DFT results

HfTiNb4O8N4 (Pc) by hybrid DFT (HSE06) → heat of formation -2.35 eV per atom
BeS (F-43m), temperature: 300, grain: 20 by Boltzmann equation in PET-MAD, on a structure that the potential relaxed and DFT didn't → mean lattice thermal conductivity κL at 300 K (BTE, machine learning potential) 163.35 W/(m·K), MLIP-BTE lattice thermal conductivity κL in the best-conducting direction at 300 K 163.35 W/(m·K), lowest principal lattice thermal conductivity (LTC) at 300 K from a phonon BTE calculation with a machine learning potential (MLP) 163.35 W/(m·K), MLIP-based Boltzmann-transport lattice thermal conductivity anisotropy (highest/lowest direction) at 300 K 1.00, κL,avg (300 K, isotopically pure, BTE, MLIP) 177.46 W/(m·K), mode-averaged relative phonon linewidth ⟨Γ/ω⟩ (MLFF + BTE, 300 K) 0.32 %
Mg3Mn5O4(BO3)4 (P1) by r2SCAN+U → modulus of rigidity 66 GPa, Young's modulus E 169 GPa
MgBe2Sc2Ti2O10 (P21/c) by DFT (r2SCAN) → K0 192 GPa
hexagonal WSi2 (P6222) by DFT (r2SCAN) → theoretical smallest direct band-gap energy Eg,dir 0.82 eV
CaF2 (P42/mnm) by DFT (r2SCAN) → D_calc 2.73 g/cm^3, atomisation energy per atom 5.44 eV per atom; vs expt.: CaF2 (Fm-3m): cohesive energy = 1548 kJ/mol (enthalpy of atomization); CaF2 (fluorite, Fm-3m): density = 3.2 g/cm³
iridium bismuth sulfide (Ir3Bi2S2) (R-3m) by DFT (r2SCAN) → volume 19.8 Å³/atom
iron cobalt phosphide (Fe2CoP6) (P-1) by DFT (r2SCAN) → magnetic moment per atom 0.00 μ_B/atom
Ta-Os-Zn-Sn compound Ta2Os4ZnSn (P4/mmm), (111) surface plane by DFT (r2SCAN) → surface formation energy 2.81 J/m^2
Sm-Lu-Bi compound SmLu2Bi3 (P-3m1) by DFT (r2SCAN) → r2SCAN electron-phonon resistivity at 300 K in the lowest-resistivity direction 25.72 μΩ-cm, resistivity anisotropy ρ_max/ρ_min (r2SCAN) 1.00, r2SCAN electron-phonon resistivity at 77 K in the Ziman approximation 5.04 μΩ-cm, phonon-limited temperature coefficient of resistivity α (r2SCAN, 300 K) 0.347 % per K, τ_Drude (300 K, r2SCAN) 37.4 fs, r2SCAN plasma frequency 2.25 eV
NdCrOS2 (C2/m), (40-1) surface plane by DFT (r2SCAN) (remark: perhaps lowered by a distortion) → surface formation energy 1.62 J/m^2
ZrSiO4 (I41/amd) by first-order quasi-harmonic phonons in HSE06 (with r2SCAN's k-mesh correction) → largest principal thermal expansion coefficient α_max (HSE06, 300 K) 4.1 ppm/K
zinc beryllium sulfide (ZnBeS2) (Pmn21) by DFT (r2SCAN) → magnetic moment per atom 0.00 μ_B/atom
CaHfTeO6 (P312) by DFT (r2SCAN) → K0 105 GPa
Cs3Al3OSe5 (P-1) by DFT (r2SCAN) → heat of formation -1.60 eV per atom
Re-Ir compound Re3Ir (P63/mmc) by DFT (r2SCAN) → D_calc 21.49 g/cm^3, energy relative to competing phases -62 meV atom⁻¹, atomisation energy per atom 7.68 eV per atom, electronic density of states at the Fermi level N(EF) 0.77 per eV per atom